Calculated properties

HSE06@PBE predicts that a free-standing 2D crystal of ordered Sn0.5Ge0.5Bi2Te4 (C2/m) (layer count 2) has a calculated E_gap of 0.85 eV.

DFT-PBEsol gives ordered Mg0.8Zn0.2O(010) surface (Immm) (t_film = 4.2 Å) a calculated E_gap of 2.65 eV.

DFT-PBEsol gives a slab cut parallel to the (001) plane of AgCl (silver chloride) (t ≈ 11 Å, outermost Ag atoms replaced with Na) a calculated E_gap of 1.65 eV.

DFT-PBEsol predicts that Ni2PdAu intermetallic (Pmm2) has a calculated E_gap of 0.00 eV.

PBEsol0 predicts that Sc6YGaN8 (P-1) has a calculated E_gap of 1.96 eV.

DFT-PBE predicts that ordered SrAl0.5In1.5S4 (Pm) has a calculated E_gap of 2.40 eV.

DFT-r2SCAN gives CrMoCN(11-20) surface (P3m1) (t_film = 5.6 Å) (remark: doubtful) a calculated E_gap of 0.00 eV.

rSCAN predicts that wurtzite AlAs(10-10) surface (t_film = 14.0 Å) has a calculated E_gap of 1.81 eV. In the lab, bulk AlAs (phase not stated) shows a band gap of 2.22 eV (77 K, indirect).

PBE0@PBE gives MgCd2S3 (magnesium cadmium sulfide) (Cm) a calculated E_gap of 3.39 eV.

DFT-PBEsol predicts that the (100) face of MgHgZnTe3 (magnesium mercury zinc telluride) (Imm2) (t_film = 6.7 Å) has a calculated E_gap of 1.27 eV.

PBE0@PBE predicts that a free-standing 2D crystal of O3I (P-1) (layer count 2) has a calculated E_gap of 4.06 eV.

DFT-HSE06 gives NaLiVBiO6 (R3) a calculated E_gap of 2.34 eV.

DFT-PBE predicts that the (11-20) face of PbCdTe2 (lead cadmium telluride) (R-3m) (t_film = 8.8 Å) has a calculated E_gap of 0.59 eV.

DFT-HSE06 predicts that PbSrTi2O6 (lead strontium titanium oxide) (P4/mmm) has a calculated E_gap of 3.26 eV. Measurements on Pb0.5Sr0.5TiO3 (alloy) find an optical gap of 3.55 eV (film).

DFT (LDA) predicts that the (11-20) face of CdHgZnS3 (cadmium mercury zinc sulfide) (P3m1) (t_film = 4.1 Å) has a calculated E_gap of 1.87 eV.

DFT-PBE gives alpha-CdSO4(100) surface (Pmn2_1) (t_film = 9.9 Å) a calculated E_gap of 2.77 eV.

DFT-r2SCAN predicts that GeC5(11-20) surface (P3m1) (t_film = 8.3 Å) has a calculated E_gap of 0.63 eV.

DFT-PBE predicts that a free-standing 2D crystal of ordered In0.5Ga0.5Te0.75Se0.25 has a calculated E_gap of 1.61 eV.

DFT-PBEsol predicts that trirutile FeTa2O6(100) surface (t_film = 7.2 Å) has a calculated E_gap of 0.00 eV.

rSCAN predicts that GeCSi14 (Pm) (remark: doubtful: so small a gap may close between the k-points) has a calculated E_gap of 0.07 eV.

HSE06@PBE gives Sn3S2Se4 (C2/m) a calculated E_gap of 1.46 eV.

RPBE predicts that the (110) face of YSc2N3 (yttrium scandium nitride) (I4/mmm) (t_film = 4.6 Å) has a calculated E_gap of 0.37 eV.

DFT-PBEsol gives ordered Mg3Sb1.5As0.5 (R-3m) a calculated E_gap of 0.16 eV.

DFT-PBE predicts that the (100) face of FeRh2Sb (iron rhodium antimonide) (I4/mmm) (t_film = 6.1 Å) has a calculated E_gap of 0.00 eV.

DFT-PBE gives a slab cut parallel to the (100) plane of ordered Zr0.5Ti0.5Si (ca. 7 Å thick, in the ordered crystal's own setting, outermost Ti sites occupied by W) a calculated E_gap of 0.00 eV.

DFT (LDA) gives the (100) face of Bi2Se3 (bismuth selenide) (Pnma) (t_film = 11.6 Å) a calculated E_gap of 0.88 eV. Experiment gives bulk Bi2Se3 (tetradymite, R-3m) a band gap of 0.27 eV (298 K).

DFT-PBE gives ordered Al0.25In0.75Sb (Pm-3m) a calculated E_gap of 0.00 eV.

optB88-vdW predicts that the (001) surface of NiSeS (P21/c) (5.7 Å film) has a calculated E_gap of 0.00 eV.

HSE06@PBE gives a slab cut parallel to the (010) plane of ZrO2 (zirconium oxide) (t ≈ 10 Å, outermost O atoms replaced with S) a calculated E_gap of 3.60 eV.

MS2 gives WGe2 (I4/mmm) a calculated E_gap of 0.00 eV.

GLLB-SC predicts that ordered Ge0.5Si0.5O2 (Cmmm) has a calculated E_gap of 5.37 eV.

vdW-DF gives B2NP(11-20) surface (R3m) (t_film = 7.2 Å) a calculated E_gap of 0.40 eV.